rev-vdW-DF2 gives CO2(ads) on CoSi2(111) (Si-term., 3.6 CO/nm² preadsorbed) (periodic surface cell of 1.12 square nanometres) a shortest O–Si bond length between adsorbate and surface of 1.82 Å, a shortest C–Co bond length between adsorbate and surface of 1.87 Å, a shortest C–Si bond length between adsorbate and surface of 2.23 Å and a length of the O–C bond in the adsorbed state of 1.31 Å.